Computed values

We ran HISS on a Si vacancy with added 3 H near the interface of SiO2 on the polar faces of 4H-SiC (distance from interface 1 0.7 Å, within 4H-SiC, (0001) Si-face in contact with SiO2) (remark: one site in one model; one charge is only metastable; the same calculation in HSE06 missed its lab check) and found that its transition level above valence band of 4H-SiC (+1/0) is -0.01 eV.